Q: What does GGA-PBEsol give for Co₄Rh₂WMo in Amm2, #38?
A: The net moment is 0.18 μB per atom.

Task: estimate the GGA-PBEsol result for MoMnF₆ in P6₃/mmc, #194.
Answer: net moment 0.84 μB per atom

Task: estimate the HISS result for Al₄Fe₂Mn in R-3m, #166.
Answer: net moment 0.97 μB per atom

Q: What does r2SCAN-L give for NiPd₃Co₄ in Immm, #71?
A: The net moment is 1.13 μB per atom.